Formula & Space group & Case & Functional & Result \\
\hline
Ir2S2BrCl & Pmm2 & - & HSE06 & calculated 1L band gap 1.35 eV \\
wurtzite gallium nitride & P6$_3$mc & cadmium-manganese pair (Cd$_\text{Ga}$–Mn$_\text{Ga}$) & r²SCAN & (+1/0) level relative to the valence band maximum 0.80 eV; (0/-1) level relative to the valence band maximum 1.22 eV; (-1/-2) level relative to the valence band maximum 2.21 eV \\